{"compound": "Al₂Au", "space_group": "#225", "system": "Bi diffusing by the vacancy mechanism, Al-site substitutional–vacancy pair, vacancy also on the Al site", "method": "DFT-r2SCAN", "Bader charge of Bi (at the transition state) [e]": 0.25, "magnetic moment of Bi (at the transition state) [μB]": 0, "relaxation volume (at the transition state) [Å³]": 14.5, "shortest Bi-Au distance (at the transition state) [Å]": 2.75, "shortest Bi-Al distance (at the transition state) [Å]": 3.11}
{"compound": "hydroxylated bixbyite Y2O3(111), with 3.1 bridging OH per nm²", "system": "band of the rock of CH3 bonded to Si (the highest in wavenumber of 3 such; 3 modes per cell) at the reacting site after the step O-H* + SiMe3(NMe2) → O-SiMe3* + HNMe2, 1.9 nm² cell", "method": "rev-vdW-DF2", "remark": "such values missed their lab check in r2SCAN+rVV10; the product may have lower forms", "harmonic wavenumber (intensity-weighted mean) [cm-1]": 827}
{"compound": "(110) facet of CuCl", "system": "reaction Cu* + Cl* + 2 PMe3(g) → Cu vacancy + CuCl(PMe3)2(g) at a top Cu atom (originally bonded to 3 Cl), A = 1.60 nm² per surface cell", "method": "HSE06-D3(BJ)//r2SCAN+rVV10", "remark": "not checked against measurements; the whole slab distorted, so it may not be the real surface", "overall reaction energy per atom removed [eV]": -0.24}
{"compound": "Ir(CH2CHCH2)(CO)3 adsorbed on Ir(111) precovered with 5.6 NH per nm²", "system": "1.61 nm² cell", "method": "rev-vdW-DF2", "remark": "a bond is so stretched that an adsorbate may be little more than its pieces; a ligand is bound by another atom than usual; the layer rearranges into a higher form than its reference, and a lower one may exist; an adsorbed state may be short-lived; the layer has a lower arrangement that the search missed; the search may have missed a lower arrangement of the layer", "shortest bond from adsorbate Ir to surface Ir [Å]": 2.70, "shortest bond from adsorbate C to surface Ir [Å]": 1.95, "longest Ir-C bond length within the adsorbate [Å]": 2.24, "longest C-C bond length within the adsorbate [Å]": 1.43, "longest C-O bond length within the adsorbate [Å]": 1.24}